Simulation summary

Within r2SCAN, a vacancy of O in rutile GeO2 (P42/mnm) (net spin 0 μB at charge +2 and 1 μB at charge +1) (remark: one charge is never the lowest (negative U)) is found to have a configuration coordinate displacement ΔQ for the +2/+1 transition of 2.26 amu^½ Å and a peak atomic displacement for the +2/+1 charge-state pair of 0.18 Å.
Si on P's site in zinc-blende GaP (F-43m) (net spin 1 μB at charge 0 and 0 μB at charge -1) was studied in HISS, where its configuration coordinate displacement ΔQ for the 0/-1 transition equals 1.71 amu^½ Å and its peak atomic displacement for the 0/-1 charge-state pair equals 0.12 Å.
near-interface H interstitial in the o-Hf0.5Zr0.5O2(100)/a-Al2O3 stack (o-Hf0.5Zr0.5O2, d = 0.2 Å from interface 2, coordinated by 1 O for q = +1 and by 1 Al for q = -1) was studied in HSE06 (remark: one site in one model; its depth differs with its charge; this method missed its lab check; includes rebonding), where its configuration coordinate displacement ΔQ for the +1/-1 transition equals 10.2 amu^½ Å.
A defect pair of a missing O atom and a C substitutional on O (v(O)–C(O)) in sapphire (aluminium oxide) (total magnetic moment 0 μB for q = +2 and 1 μB for q = +1, metastable configuration at q = +1) was studied in DD-r2SCAN (remark: it has rearranged away from the named sites), where its configuration coordinate displacement ΔQ for the +2/+1 transition equals 3.18 amu^½ Å and its peak atomic displacement for the +2/+1 charge-state pair equals 0.59 Å.
interstitial O near the interface of SiO2 on the polar faces of 4H-SiC (model 3) (4.6 Å into the 4H-SiC from interface 1, the Si face, (0001), of 4H-SiC against SiO2, bonded to 1 C + 1 Si at charge 0, bonded to 3 Si at charge -2) was studied in HSE06 (remark: one site in one model; this method missed its lab check; includes rebonding), where its configuration coordinate displacement ΔQ for the 0/-2 transition equals 7.6 amu^½ Å.
Si on Hf's site next to a vacancy of O in monoclinic HfO2 (P21/c) (on the O site with 3 Hf neighbours at a mean 2.08 Å, net spin 0 μB at charge -2 and 1 μB at charge -3, in a metastable form at charge -3) was studied in DD-r2SCAN (remark: it has rearranged away from the named sites; one charge is never the lowest (negative U)), where its configuration coordinate displacement ΔQ for the -2/-3 transition equals 4.89 amu^½ Å and its peak atomic displacement for the -2/-3 charge-state pair equals 0.36 Å.
Within HISS, a defect pair of a Zn substitutional on Ga and a Cd substitutional on Ga (Zn(Ga)–Cd(Ga)) in wurtzite gallium(III) nitride (P6_3mc, No. 186) (total magnetic moment 1 μB for q = -1 and 0 μB for q = -2, metastable configuration at q = -2) (remark: the pair isn't bound at some charges) is found to have a configuration coordinate displacement ΔQ for the -1/-2 transition of 1.64 amu^½ Å and a peak atomic displacement for the -1/-2 charge-state pair of 0.09 Å.
A defect pair of antisite Si on the N sublattice and a Mg substitutional on Si (Si(N)–Mg(Si)) in β-silicon nitride (N site with 3 Si ligands, mean bond length 1.74 Å, net spin moment 1 μB when the charge is +2 and 0 μB when it is +1, metastable geometry at charge +1) was studied in DD-r2SCAN (remark: it has rearranged away from the named sites), where its configuration coordinate displacement ΔQ for the +2/+1 transition equals 2.35 amu^½ Å and its peak atomic displacement for the +2/+1 charge-state pair equals 0.23 Å.
A Co substitutional on La (Co(La)) in hexagonal lanthanum(III) oxide (P-3m1, No. 164) (total magnetic moment 3 μB for q = -1 and 2 μB for q = -2, metastable configuration at q = -1) was studied in r2SCAN (remark: it has rearranged away from the named sites), where its configuration coordinate displacement ΔQ for the -1/-2 transition equals 2.70 amu^½ Å and its peak atomic displacement for the -1/-2 charge-state pair equals 0.22 Å.
an O vacancy near the interface of SiO2 on Si3N4 (model 2) (4.2 Å into the amorphous SiO2 from interface 1, at a site bonded to 2 Si) was studied in HSE06 (remark: one site in one model; a metastable level; this method missed its lab check; includes rebonding), where its configuration coordinate displacement ΔQ for the +2/+1 transition equals 8.3 amu^½ Å.
F on O's site next to Hf on Si's site in α-quartz SiO2 (P3221) (net spin 1 μB at charge 0 and 0 μB at charge -1, in a metastable form at charge 0) was studied in r2SCAN (remark: one charge is never the lowest (negative U); it has rearranged away from the named sites), where its configuration coordinate displacement ΔQ for the 0/-1 transition equals 8.37 amu^½ Å and its peak atomic displacement for the 0/-1 charge-state pair equals 1.17 Å.
Within DD-r2SCAN, a Mo substitutional on Ga (Mo(Ga)) in monoclinic gallia (Ga site with 4 O ligands, mean bond length 1.84 Å, net spin moment 0 μB when the charge is +3 and 1 μB when it is +2, metastable geometry at charge +2) is found to have a configuration coordinate displacement ΔQ for the +3/+2 transition of 2.91 amu^½ Å and a peak atomic displacement for the +3/+2 charge-state pair of 0.21 Å.
Within DD-r2SCAN, a defect pair of a Sc substitutional on Si and a P substitutional on C (Sc(Si)–P(C)) in 4H-silicon carbide (P6_3mc, No. 186) (on the quasi-cubic site of C and the quasi-cubic site of Si, net spin 1 μB at charge +1 and 0 μB at charge 0) is found to have a configuration coordinate displacement ΔQ for the +1/0 transition of 0.96 amu^½ Å and a peak atomic displacement for the +1/0 charge-state pair of 0.11 Å.
Within DD-r2SCAN, a Fe substitutional on B (Fe(B)) in BN (boron nitride) (F-43m, No. 216) (total magnetic moment 0 μB for q = +1 and 1 μB for q = 0, metastable configuration at q = 0) (remark: a lower electronic state was found) is found to have a configuration coordinate displacement ΔQ for the +1/0 transition of 0.72 amu^½ Å and a peak atomic displacement for the +1/0 charge-state pair of 0.11 Å.
As on O's site in monoclinic ZrO2 (P21/c) (on the O site with 4 Zr neighbours at a mean 2.21 Å, net spin 0 μB at charge +5 and 1 μB at charge +4, in a metastable form at charge +5) was studied in r2SCAN (remark: it has rearranged away from the named sites; one charge is never the lowest (negative U); an unsure charge correction), where its configuration coordinate displacement ΔQ for the +5/+4 transition equals 6.97 amu^½ Å and its peak atomic displacement for the +5/+4 charge-state pair equals 0.57 Å.
Within HSE06, an O vacancy in the near-interface region of amorphous Al2O3 on (001)-oriented bixbyite In2O3 (5.1 Å from interface 2 in a-Al2O3, coordinated by 3 Al) (remark: one site in one model; one charge is only metastable; a nearby site is lower; a lower state of another sort isn't counted; the defect moves or rebonds away from this site; a lower structure may be missing; this method missed its lab check; includes rebonding) is found to have a configuration coordinate displacement ΔQ for the +2/0 transition of 12.9 amu^½ Å.
Within HISS, a missing S atom (v(S)) in zinc blende ZnS (F-43m, No. 216) (M_tot = 0 μ_B at q = 0, M_tot = 1 μ_B at q = -1) is found to have a configuration coordinate displacement ΔQ for the 0/-1 transition of 5.96 amu^½ Å and a peak atomic displacement for the 0/-1 charge-state pair of 0.32 Å.
Within r2SCAN, a F substitutional on O (F(O)) in ZrSiO4 (zirconium orthosilicate) (I4_1/amd, No. 141) (M_tot = 0 μ_B at q = +1, M_tot = 1 μ_B at q = 0) (remark: one charge is never the lowest (negative U)) is found to have a configuration coordinate displacement ΔQ for the +1/0 transition of 1.38 amu^½ Å and a peak atomic displacement for the +1/0 charge-state pair of 0.17 Å.
Within HISS, a defect pair of S at a substitutional site and B at a substitutional site (S(Si)–B(Si)) in silicon-I (M_tot = 0 μ_B at q = +1, M_tot = 1 μ_B at q = 0) is found to have a configuration coordinate displacement ΔQ for the +1/0 transition of 0.79 amu^½ Å and a peak atomic displacement for the +1/0 charge-state pair of 0.07 Å.
Within HISS, a defect pair of the H interstitial and a Ti substitutional on Al (H(i)–Ti(Al)) in wurtzite aluminum nitride (M_tot = 0 μ_B at q = 0, M_tot = 1 μ_B at q = -1) is found to have a configuration coordinate displacement ΔQ for the 0/-1 transition of 0.89 amu^½ Å and a peak atomic displacement for the 0/-1 charge-state pair of 0.09 Å.
Within HSE06, Ga on As's site near the interface of Al2O3 on As-terminated GaAs(001) (1.5 Å into the GaAs from interface 2, the lower As-terminated (001) face of GaAs against Al2O3, at a site bonded to 1 Al + 1 As + 2 Ga) (remark: one site in one model; includes a wider rearrangement of the stack; not converged with the cell's size; this method missed its lab check; includes rebonding) is found to have a configuration coordinate displacement ΔQ for the +2/0 transition of 24.0 amu^½ Å.
O-site N near the a-Al2O3/a-InGaZnO4 interface (mixed Ga/In/Zn coordination (1/2/1), 2.7 Å inside a-InGaZnO4 from interface 2) was studied in HSE06 (remark: one site in one model; one charge is only metastable; the glass itself may hold the carrier; the defect moves or rebonds away from this site; a nearby site is lower; a lower state of another sort isn't counted; includes a wider rearrangement of the stack; not converged with the cell's size; an unsure charge correction; this method missed its lab check; includes rebonding), where its configuration coordinate displacement ΔQ for the +4/+3 transition equals 24.8 amu^½ Å.
The Fe interstitial (Fe(i)) in ZB gallium(III) arsenide (total magnetic moment 4 μB for q = +2 and 3 μB for q = +1, metastable configuration at q = +2) was studied in r2SCAN (remark: one charge would lose its carrier to a band), where its configuration coordinate displacement ΔQ for the +2/+1 transition equals 2.80 amu^½ Å and its peak atomic displacement for the +2/+1 charge-state pair equals 0.23 Å.
Within HSE06, O-site N near the a-HfO2/a-InGaZn4O7 interface (mixed Ga/In/Zn coordination (1/1/2), 1.9 Å inside a-InGaZn4O7 from interface 2) (remark: one site in one model; one charge is only metastable; the glass itself may hold the carrier; includes a wider rearrangement of the stack; not converged with the cell's size; this method missed its lab check; includes rebonding) is found to have a configuration coordinate displacement ΔQ for the +3/+2 transition of 22.2 amu^½ Å.
Re on In's site in bixbyite In2O3 (Ia-3) (on the In site with 6 O neighbours at a mean 2.19 Å, net spin 0 μB at charge +4 and 1 μB at charge +3) was studied in HSE06, where its configuration coordinate displacement ΔQ for the +4/+3 transition equals 1.74 amu^½ Å and its peak atomic displacement for the +4/+3 charge-state pair equals 0.09 Å.
A Pd substitutional on Mg (Pd(Mg)) in B1 magnesia (M_tot = 1 μ_B at q = -1, M_tot = 0 μ_B at q = -2) was studied in DD-r2SCAN, where its configuration coordinate displacement ΔQ for the -1/-2 transition equals 3.02 amu^½ Å and its peak atomic displacement for the -1/-2 charge-state pair equals 0.24 Å.
Within HSE06, a defect pair of C at a substitutional site and Bi at a substitutional site (C(Ge)–Bi(Ge)) in diamond-cubic germanium (Fd-3m, No. 227) (M_tot = 0 μ_B at q = +1, M_tot = 1 μ_B at q = 0) is found to have a configuration coordinate displacement ΔQ for the +1/0 transition of 3.07 amu^½ Å and a peak atomic displacement for the +1/0 charge-state pair of 0.30 Å.
Within DD-r2SCAN, a Si substitutional on Y (Si(Y)) in cubic yttrium(III) oxide (Ia-3, No. 206) (6-coordinate Y site, mean Y–O bond length 2.28 Å, spin-only moments 1 μB (charge +2) and 0 μB (charge +1)) is found to have a configuration coordinate displacement ΔQ for the +2/+1 transition of 2.83 amu^½ Å and a peak atomic displacement for the +2/+1 charge-state pair of 0.16 Å.
A defect pair of the H interstitial and a F substitutional on O (H(i)–F(O)) in HfZrO4 (HZO) (Pc, No. 7) (O site, CN = 1 Hf + 2 Zr, ⟨d⟩ = 2.11 Å, M = 1 μB (q = -1) and 0 μB (q = -2)) was studied in HISS (remark: one charge is never the lowest (negative U)), where its configuration coordinate displacement ΔQ for the -1/-2 transition equals 7.88 amu^½ Å and its peak atomic displacement for the -1/-2 charge-state pair equals 1.00 Å.
O interstitial near the amorphous HfO2/amorphous In2O3 interface (d = 3.0 Å from interface 2 into a-HfO2, first shell: 3 Hf / 1 O (charge 0), 3 Hf (charge -2)) was studied in HSE06 (remark: one site in one model; one charge is only metastable; this method missed its lab check; includes rebonding), where its configuration coordinate displacement ΔQ for the 0/-1 transition equals 6.5 amu^½ Å.
Within DD-r2SCAN, a P substitutional on Se (P(Se)) in zinc blende ZnSe (F-43m, No. 216) (M_tot = 0 μ_B at q = +1, M_tot = 1 μ_B at q = 0) is found to have a configuration coordinate displacement ΔQ for the +1/0 transition of 13.04 amu^½ Å and a peak atomic displacement for the +1/0 charge-state pair of 0.81 Å.
Pd at a substitutional site (Pd(C)) in cubic diamond (carbon) (M_tot = 1 μ_B at q = +1, M_tot = 2 μ_B at q = 0) was studied in r2SCAN (remark: the spin is unsure), where its configuration coordinate displacement ΔQ for the +1/0 transition equals 1.31 amu^½ Å and its peak atomic displacement for the +1/0 charge-state pair equals 0.11 Å.